Calculated properties

At the PBE0-D3(BJ)//ωB97X-D3(BJ) level, the gas-phase dissociative electron attachment e⁻ + SnMe3(OH) → SnMe3⁻ + OH (remark: not checked against measurements) shows a thermochemical threshold energy at 0 K of 2.47 eV. At the HSE06 level, the vacancy-Ge pair (V(Ga)–Ge(Ga)) in β-Ga2O3 (No. 12) (in the most stable geometry along its diffusion pathway) (remark: not checked against measurements) shows a relaxation volume (charge -2, Fermi level at the valence band top) of 0.3 Å³ and a relaxation volume (charge -2, Fermi level at the conduction band bottom) of -14.5 Å³. According to r2SCAN+rVV10, polar Pca2₁ ZrO2 containing Gd on 6.25% of cation sites together with compensating O-site vacancies on 1.56% of O sites ((111) film, in-plane biaxial strain 0%, a single quasi-random Zr30Gd2O63 configuration, best (lowest) unconstrained path found for reversing P in 32 f.u.) (remark: 4f levels left out) has a volume per cation site (at the transition state) of 34.36 Å³ and a calculated band gap (at the transition state) of 4.31 eV. According to ωB97X-D3(BJ), MoF6 + CH3OH → Mo(CH3O)F5 + HF (gas-phase protonolysis) has a Mo-O distance (new bond in the first product) of 1.79 Å, a Mo-O Mayer bond order (new bond in the first product) of 1.17, a Hirshfeld charge on the Mo in the first product of 1.09 e, a H-F distance (new bond in the second product) of 0.93 Å and a H-F Mayer bond order (new bond in the second product) of 0.97. According to r2SCAN, hexagonal TaN (No. 187) (WC prototype, uniaxial deformation normal to the (0001) plane, zero transverse strain) (remark: past the first instability in r2SCAN) has a strain energy (at 15% tensile strain) of 495.4 meV/atom, a strain energy (at 18% tensile strain) of 678.5 meV/atom, a strain energy (at 21% tensile strain) of 878.8 meV/atom, a strain energy (at 24% tensile strain) of 1092.6 meV/atom, a strain energy (at 27% tensile strain) of 1316.7 meV/atom and a strain energy (at 30% tensile strain) of 1547.9 meV/atom. According to r2SCAN, an O atom (bonded to 1 In and 2 Ga; 3.38 Å from the defect) at interstitial H (charge -1; as a hydroxyl; nearest metals Ga at 2.3 Å, Ga at 2.8 Å, In at 3.3 Å, In at 3.3 Å and In at 3.6 Å) in amorphous phase of InGaZnO4 (270 K/ps quench) (remark: such values missed their lab check; a learned potential made the glass; metals trap two of the electrons, and in HSE06 such forms are almost never as stable as charge +1) has a quadrupole coupling C_Q of ¹⁷O of 5.97 MHz and a field-gradient asymmetry η of 0.39. At the HSE06 level, Cu on the Ti site (Cu(Ti)) in anatase TiO2 (charge +2, spin 5/2, about Cs symmetry, nucleus: Ti with 6 O at 1.83 to 2.32 Å, 3.33 Å from the atom with the most spin) (remark: not checked against measurements; a lower, rearranged state exists) shows a quadrupole coupling eQVzz/h of ⁴⁷Ti of 41.1 MHz and a field-gradient asymmetry η of 0.57. At the r2SCAN+rVV10 on rescaled rev-vdW-DF2 geometries level, the C54-TiSi2(111) slab with one Ru atom substituted at the Ti site 1.0 Å below its Si-terminated surface (lattice constants ordered a < b < c) (remark: the same calculation in rev-vdW-DF2 missed its lab check on pure metals; the clean surface is partly reconstructed) shows a substitution energy (Ru taken from solid Ru, Ti returned to solid Ti) of -0.12 eV and a segregation energy (from the like site 4.7 Å deep, negative if this site is favored) of -0.83 eV. According to ωB97M-V//ωB97X-D3(BJ), gaseous CoCl2(tmeda)⁺ (cation of: dichloro(tetramethylethylenediamine)cobalt) has a ground-state spin multiplicity of 5. At the LDA level, rocksalt MgO (stress-free, space group Fm-3m, pseudocubic axes a ≤ b ≤ c, single domain at 0 K and fixed strain) (remark: this method missed its lab check; r2SCAN+rVV10 misses the rise in permittivity seen in real (Be,Mg)O films) shows a static permittivity along a of 9.41, a static permittivity along b of 9.41 and a static permittivity along c of 9.41. At the TASK on r2SCAN geometries level, GaAs (space group F-43m) doped with B to 1.4×10²¹ cm⁻³ (6.25% substitution of Ga) (periodic neutral impurities, r2SCAN lattice of the undoped host, spin-orbit coupling neglected) (remark: not checked against measurements) shows a band velocity relative to the undoped band's (corrected for the array's band folding, conduction band, at the level that one electron per dopant would reach) of 0.99, a spectral weight kept by the unfolded band (conduction band, at the level that one electron per dopant would reach) of 88 %, a share of the band on B (conduction band, at the level that one electron per dopant would reach) of 4.3 % and a share of the band on the replaced atom before doping (conduction band, at the level that one electron per dopant would reach) of 3.9 %. According to HSE06, an O vacancy near the interface of orthorhombic Hf0.5Zr0.5O2(100) on amorphous SiO2 (0.7 Å into the orthorhombic Hf0.5Zr0.5O2 from interface 1, at a site bonded to 1 Hf + 1 Zr) (remark: one site in one model; this method missed its lab check) has a vertical level above valence band of orthorhombic Hf0.5Zr0.5O2 (charge +2 to +1) of 5.62 eV, a relaxation energy after the vertical transition (charge +2 to +1) of 1.19 eV, a vertical level above valence band of orthorhombic Hf0.5Zr0.5O2 (charge +1 to +2) of 2.98 eV, a relaxation energy after the vertical transition (charge +1 to +2) of 1.45 eV and a mass-weighted displacement ΔQ between the charge states (+2/+1) of 5.3 amu^½ Å. According to r2SCAN+rVV10, the reaction Mo(CO)6 → Mo(CO)5* + CO* at a full inhibitor layer of N,N-dimethylaniline (bound by PhNMe2 → C8H10N* + ½ H2; 2.0 per nm²) on clean (110) surface of tungsten (surface cell area 1.48 nm²) has a reacting Mo-C distance at the transition state of 2.18 Å, a reacting Mo-W distance at the transition state of 5.28 Å and a reacting C-W distance at the transition state of 3.04 Å. According to PBEsol, a cluster of 2 W atoms on the bare AlN(10-10) surface (most stable configuration found, no reaction with the surface) (remark: the same calculation in r2SCAN+rVV10 missed its lab check) has a binding energy per atom against isolated adatoms (positive if bound) of 1.62 eV, an energy to detach one atom as an isolated adatom of 3.24 eV, an energy per atom relative to the bulk metal of 3.56 eV and a binding energy per atom against free atoms (positive if bound) of 5.58 eV. According to r2SCAN+rVV10, the reaction O-[C3H9Si]* + Hf(MeCp)2Me(OMe) → O-Hf(MeCp)2(OMe)* + [C3H9Si]Me (Hf(MeCp)2Me(OMe) = methoxo(methyl)bis(methylcyclopentadienyl)hafnium) at a full inhibitor layer of (dimethylamino)trimethylsilane (bound by SiMe3(NMe2) + H* → SiC3H9* + C2H7N; 2.5 per nm²), less one molecule per cell, on amorphous HfO2 with 6.7 OH per nm² (1.19 nm² cell) (remark: an unconfirmed saddle; one patch of a glass that a learned potential made) has a Bader charge of the reacting O atom at the transition state of -1.50 e, a Bader charge of the reacting Si atom at the transition state of 2.92 e, a Bader charge of the reacting Hf atom at the transition state of 2.35 e and a Bader charge of the reacting C atom at the transition state of -0.60 e. At the ωB97M-V//ωB97X-D3(BJ) level, the SbF4 + F⁺ dissociation channel of isolated SbF5⁺ (remark: not checked against measurements) shows a dissociation energy at 0 K of 7.73 eV. According to r2SCAN+rVV10, the reaction O-H* + AlMe3 → O-AlMe2* + CH4 (first ligand exchange) on hydroxylated α-Al2O3(0001) surface (15.3 bridging OH nm⁻²) (1.37 nm² supercell) has a zero-point correction to the activation barrier (from the adsorbed state) of -0.12 eV, a zero-point correction to the transition-state energy (relative to the separated reactants) of -0.03 eV, a zero-point correction to the adsorption energy before reaction of 0.10 eV and a zero-point correction to the reaction energy (from the separated reactants to the separated products) of 0.03 eV. At the RPA@PBEsol//r2SCAN+rVV10 level, acetic acid adsorbed on bare β-Si3N4(0001) (coverage 0.67 × 10¹⁴ cm⁻², molecular state) (remark: not checked against measurements; the surface is metastable, as it has a lower form; at best metastable, as a reacted form is lower in r2SCAN+rVV10) shows an adsorption energy (negative if bound) of -2.60 eV. According to r2SCAN+rVV10, (3-aminopropyl)triethoxysilane adsorbed on bare Mo(110) (coverage 0.65 per nm², intact) (remark: this method missed its lab check) has an adsorption energy (negative if bound) of -2.80 eV. At the HSE06 level, O on C's site next to O on C's site in 4H-SiC (P63mc) (in its lowest form at each charge) (remark: not checked against measurements) shows a change in formation energy at a hydrostatic volume change of -1.5% (charge -1, Fermi level at the valence band top) of 57 meV, a change in formation energy at a hydrostatic volume change of +1.5% (charge -1, Fermi level at the valence band top) of -64 meV and a change in formation energy at -2% biaxial strain in the (001) plane (charge -1, Fermi level at the valence band top) of -52 meV. According to r2SCAN ΔSCF on r2SCAN+rVV10 geometries, a Zn atom (bonded to 2 C, and to 2 Al and 2 Ru of the surface) of intact adsorbed ZnEt2 on bare, unpassivated (110) RuAl (adsorbed at a surface density of 1.00 × 10¹⁴ per cm²) (remark: not checked against measurements; at best metastable, as a reacted form is lower) has a core-level Zn 2p3/2 binding-energy shift (relative to Zn bonded to 2 C in gaseous ZnEt2, after adding the adsorbate-free surface's work function) of -2.26 eV, an initial-state part of the Zn 2p3/2 shift (relative to Zn bonded to 2 C in gaseous ZnEt2, after adding the adsorbate-free surface's work function) of 1.18 eV and a final-state (screening) part of the Zn 2p3/2 shift (relative to Zn bonded to 2 C in gaseous ZnEt2, after adding the adsorbate-free surface's work function) of -3.44 eV. At the harmonic transition-state theory on optB88-vdW//rev-vdW-DF2 level, C2H5* → CH3CH* + H* on Ru(10-11) (remark: the same calculation in rev-vdW-DF2 missed its lab check on barriers) shows a log10 of the forward rate constant in s⁻¹ (200 °C) of 10.8, a log10 of the forward rate constant in s⁻¹ (300 °C) of 11.2, a log10 of the forward rate constant in s⁻¹ (400 °C) of 11.5 and a log10 of the backward rate constant in s⁻¹ (300 °C, per site at unit coverages) of 6.2. According to optB88-vdW//rev-vdW-DF2, the reaction C2H6* → 2 CH3* on Si-terminated IrSi(011) (axes b < a < c) (remark: the same calculation in rev-vdW-DF2 missed its lab check) has an activation barrier from the adsorbed reactant of 2.19 eV and an energy of the transition state relative to the gas-phase reactant of 1.88 eV. At the r2SCAN level, cubic Ir (No. 225) (relaxed [100] tensile loading at a fixed hydrostatic pressure of −2 GPa, stress and strain measured from equilibrium at that pressure) (remark: past the first instability in r2SCAN) shows a shortest Ir-Ir distance (among the unstrained crystal's neighbours, at the highest stress) of 2.6 Å and a longest Ir-Ir distance (among the unstrained crystal's neighbours, at the highest stress) of 2.99 Å.